{"compound": "TaCu₂LiSe₂S₂", "space_group": "P2", "method": "WC", "remark": "doubtful", "hole eff. mass (directional harmonic avg.) [m₀]": 0.780}
{"compound": "GaRh₃", "space_group": "Pmmn", "system": "(100) surface plane, slab thickness = 6.6 Å", "method": "DFT-PBEsol", "work function φ [eV]": 4.9}
{"compound": "AcCsS₂", "space_group": "R3m", "system": "neutral actinium-on-cesium antisite defect, 28-site supercell, all Δμ = 0 relative to the elemental phases", "method": "r2SCAN+rVV10", "formation energy E_f [eV]": 1.6}
{"compound": "Cs2ZrCl4Br2", "space_group": "C2/m", "method": "r2SCAN+SOC", "remark": "doubtful: it includes the strain energy of another functional's geometry", "E_f [eV atom⁻¹]": -2.2}
{"compound": "Al₃Pd₄Ti", "space_group": "R3̄m", "system": "zinc-for-aluminum substitution (site 1 of 2), on 1 of 12 sublattice sites", "method": "DFT (r2SCAN)", "average DOS within approximately ±0.4 eV of the Fermi level [states/eV per atom]": 0.482}
{"compound": "AlZn₂Ag₉", "space_group": "P4/mmm", "method": "DFT (r2SCAN)", "average DOS within approximately ±0.4 eV of the Fermi level [states/eV per atom]": 0.275}
{"compound": "AgZn₃Cu₂Y₆", "space_group": "I4mm", "method": "DFT-PBEsol", "transverse acoustic velocity vT in polycrystalline form [km/s]": 2.346, "θD from the mean sound velocity [K]": 280.7}
{"compound": "BiInO₂", "system": "(101̄0)-cut slab, thickness ≈ 9 Å, indices referred to the ordered cell", "method": "hybrid DFT (HSE06)", "computed band gap Eg [eV]": 0.0}
{"compound": "SnNiMn", "space_group": "F4̄3m", "system": "(110) surface plane, slab thickness = 6.1 Å", "method": "DFT (LDA)", "average DOS within approximately ±0.2 eV of the Fermi level [states/eV per atom]": 0.688, "largest local magnetic moment (spin contribution) [Bohr magnetons]": 4.268}
{"compound": "Sr₄PSbI₂", "space_group": "P2/m", "system": "germanium-for-antimony substitution, on 1 of 4 sublattice sites", "method": "r2SCAN+D3(BJ)-ATM", "computed largest spacing between adjacent energy levels near the Fermi level [eV]": 0.624, "computed energy separation between the highest filled and lowest empty states [eV]": 0.624}
{"compound": "BaB2VO6", "space_group": "R-3", "method": "TM", "largest local magnetic moment (spin contribution) [Bohr magnetons]": 0.970}
{"compound": "Ca2Ni3CuSi2", "space_group": "P3m1", "system": "(11-20) surface, 7.9 Å film", "method": "DFT (r2SCAN)", "specific surface energy [J m⁻²]": 1.5}
{"compound": "PdTiSi", "space_group": "Pnma", "system": "(110) surface plane, slab thickness = 6.4 Å", "method": "DFT (r2SCAN)", "work function φ [eV]": 4.1}
{"compound": "monoclinic Ga2S3", "space_group": "Cc", "system": "Na substituting for Ga (site 2 of 2), 1 in 12", "method": "DFT (r2SCAN)", "substitution energy E_sub [eV]": 0.9}
{"compound": "CuNiCo₂", "space_group": "R3m", "method": "SevenNet-0 (machine-learned potential)", "bulk modulus [GPa]": 161}
{"compound": "CoWZrSi₂", "space_group": "I4̄m2", "method": "BLYP", "net spin moment [μB/atom]": 0.2}
{"compound": "Ni₆ErYSi₄", "space_group": "P6/mmm", "method": "DFT-PBEsol", "remark": "not the ground state", "mean atomic volume [Å^3/atom]": 13}
{"compound": "In₂Pt₃Sb", "space_group": "Cmcm", "system": "(010) surface plane, slab thickness = 10.6 Å", "method": "DFT (r2SCAN)", "mean NN distance [Å]": 2.693, "slab thickness between the outermost nuclei [Å]": 9.613, "minimum atomic pair distance r_min [Å]": 2.656}
{"compound": "PbCaGeO₄", "space_group": "Fdd2", "method": "DFT (r2SCAN)", "direction-averaged optical dielectric constant": 4.151, "n∞ (orientational average)": 2.037}
{"compound": "Fr2MgS2", "space_group": "Ibam", "method": "hybrid DFT (HSE06)", "computed largest spacing between adjacent energy levels near the Fermi level [eV]": 3.141, "computed energy separation between the highest filled and lowest empty states [eV]": 3.141}
{"compound": "Te₂SeSO₈", "space_group": "Cm", "method": "SevenNet-0 (machine-learned potential)", "highest Gamma-point phonon wavenumber of the calculated cell [cm⁻¹]": 841.7}
{"compound": "NiCoFe", "system": "(001)-cut slab, film thickness ~11 Å, plane indexed on the ordered lattice, Cu replacing the outermost Fe atoms", "method": "hybrid DFT (HSE06)", "work function φ [eV]": 4.3}
{"compound": "CuBaSeF", "space_group": "P4/nmm", "system": "(100) surface plane, slab thickness = 6.2 Å", "method": "hybrid DFT (HSE06)", "mean NN distance [Å]": 2.463, "slab thickness between the outermost nuclei [Å]": 4.522, "minimum atomic pair distance r_min [Å]": 2.360}
{"compound": "PbB₂Se₄", "space_group": "I422", "system": "(100) surface plane, slab thickness = 7.4 Å", "method": "GW (G0W0 from r2SCAN)", "computed minimum vertical band gap [eV]": 2.878}
{"compound": "La2Y2O", "space_group": "P4/mmm", "system": "neutral O vacancy, 30-atom cell", "method": "hybrid DFT (HSE06)", "average DOS within approximately ±0.4 eV of the Fermi level [states/eV per atom]": 0.805}
{"compound": "BaZn2AlGa4", "space_group": "Immm", "method": "hybrid DFT (HSE06)", "computed band gap Eg [eV]": 0.0}
{"compound": "Na2ZnGe2Se6", "space_group": "Fmmm", "system": "As substituting for Se (2-fold site), 1 in 24", "method": "MACE-MPA-0 (machine-learned potential)", "substitution energy E_sub [eV]": 1.1}
{"compound": "TeSe₂", "space_group": "C2/m", "system": "two-dimensional crystal, 3 layers thick", "method": "HSE06+D3", "computed minimum vertical band gap [eV]": 2.016}
{"compound": "Zr₂Hf₃S₆Se₄", "space_group": "P3m1", "system": "neutral oxygen interstitial, 45-site supercell, all Δμ = 0 relative to the elemental phases", "method": "r2SCAN+D3(BJ)", "remark": "doubtful", "formation energy E_f [eV]": -1.6}
{"compound": "ZnAg₄", "space_group": "C2/m", "system": "(100) surface plane, slab thickness = 9.5 Å", "method": "HSEsol", "work function φ [eV]": 4.0}
{"compound": "Ti3NbGe8", "space_group": "C222", "system": "V substituting for Nb, 1 in 4", "method": "SevenNet-0 (machine-learned potential)", "substitution energy E_sub [eV]": 0.6}
{"compound": "Zn₂Ag₂Ba", "space_group": "I4/mmm", "system": "(100) surface plane, slab thickness = 7.1 Å", "method": "DFT (r2SCAN)", "mean NN distance [Å]": 2.734, "slab thickness between the outermost nuclei [Å]": 4.730, "minimum atomic pair distance r_min [Å]": 2.442}